According to r2SCAN meta-GGA, Ca10Al6Ge9 (space group No. 166) has a hull distance of 0.0 meV/atom, a crystal binding energy relative to isolated atoms of 3.73 eV per atom and a ρ of 3.46 g/cm^3.

At the r2SCAN meta-GGA level, NbPd5Pt6 (space group Immm) shows a lightness (L*) of 86, a CIELAB red-green coordinate a* of 0.00, a b* value of 2 and a chroma (C*ab) of 2.

At the r2SCAN + SOC level, Sc4CoRh2In (space group No. 166) shows a magnetocrystalline anisotropy energy per unit volume of -0.10 MJ/m³ and a MAE of -0.089 meV per magnetic atom.

At the r2SCAN+rVV10 level, C12H16NiS8 (space group No. 1) shows a formation enthalpy of -0.06 eV per atom.

At the r2SCAN+rVV10 level, Rb4Dy3ScSe8 (space group R-3m) shows an electron density-of-states effective mass of 0.89 m_e, an effective density of states in the conduction band at 300 K of 2.1e+19 cm^-3, an energy difference between the first and second conduction bands of 0.03 eV, an effective hole mass of 0.67 m_e, a valence-band density-of-states effective mass of 1.4 m_e and a NV (300 K) of 4.1e+19 cm^-3.

At the r2SCAN+rVV10 level, Na2WS4 (space group No. 121) shows a first-neighbor distance r(W–S) of 2.20 Å and a first-neighbor distance r(Na–S) of 2.86 Å.

At the r2SCAN+U level, In2CrVO6 (space group R3) shows an energy separation between the spin-up and spin-down valence band maxima of 1.95 eV and an opposite-spin CBM relative to the overall CBM of 0.18 eV.

At the r2SCAN meta-GGA level, Pd6ScO8 (space group No. 225) shows an interband imaginary permittivity ε″ at 3 eV of 8.4 and an interband imaginary permittivity ε″ at 5 eV of 5.2.

At the r2SCAN+rVV10 level, NaGaSn2Cl6 (space group No. 146) shows a computed minimum direct band gap with spin-orbit coupling of 3.57 eV.

At the r2SCAN meta-GGA level, Y3Mg4Ag (space group No. 123) shows a density of electronic states at εF of 0.70 per eV per atom.

According to r2SCAN meta-GGA, Ca2Pd4GaAl3 (space group No. 115) has a first-neighbor distance r(Pd–Al) of 2.45 Å, a first-neighbor distance r(Pd–Ga) of 2.53 Å and a first-neighbor distance r(Ca–Pd) of 3.27 Å.

According to r2SCAN meta-GGA, CdRuO4 (space group P2/c) has a formation enthalpy of -1.04 eV per atom.